{"compound": "CaCdBi2S4Br2", "space_group": "C2/m", "method": "MS-B86bl", "excess enthalpy over a mechanical mixture of C2/m CaBiS₂Br and C2/m CdBiS₂Br [meV/atom]": -13.90}